First-principles data

WMo2VS8 (space group Pmm2), +1.5% biaxial strain in the (001) plane by DFT (LDA) => calculated energy band gap 0.00 eV